## OH on unpassivated, bare Ag(111), coverage 0.87 per nm², intact
rev-vdW-DF2 results
remark: the same calculation in r2SCAN+rVV10 missed its lab check
adsorbate binding energy Eb (more negative = stronger binding): -2.68 eV

## SiCl2F2 adsorbed on Co/Si-terminated CoSi2(110)
r2SCAN+rVV10//rev-vdW-DF2 results
remark: the same calculation in rev-vdW-DF2 missed its lab check
adsorption energy ΔE_ads (exothermic negative): -0.42 eV
formation energy relative to HF(g), SiH4(g), HCl(g) and H2(g): -4.84 eV